Simulation summary

ZnNiO2 (space group Pmmm) by DFT-HSE06 (remark: doubtful: it includes the strain energy of another functional's geometry) -> formation energy per atom -1.44 eV per atom
Cd1 S2 Se3 Zn4 (space group Imm2, no. 44) by PET-OMat-S (machine-learned potential) -> formation energy per atom -0.71 eV per atom
Cs3 Ge1 Sb3 (space group Cm, no. 8) by GAM (remark: doubtful: it includes the strain energy of another functional's geometry) -> formation energy per atom -0.25 eV per atom
HfFe2Ge (space group Fm-3m) by DFT-r2SCAN (remark: doubtful) -> formation energy per atom -0.19 eV per atom
cubic K₂GeF₆ by MS-B86bl -> formation energy per atom -2.64 eV per atom; vs experiment: K2GeF6 (P-3m1): formation enthalpy -2603 kJ/mol (298 K)
Al3 F4 In1 S4 (space group P3m1, no. 156) by SevenNet-0+D3(BJ) (machine-learned potential) -> formation energy per atom -1.78 eV per atom
Cr2 Nb5 (space group R-3m, no. 166) by PET-OMat-S (machine-learned potential) -> formation energy per atom 0.08 eV per atom
Mo2 Ni1 Ti1 (space group R-3m, no. 166) by r2SCAN-L (remark: doubtful: it includes the strain energy of another functional's geometry) -> formation energy per atom 0.24 eV per atom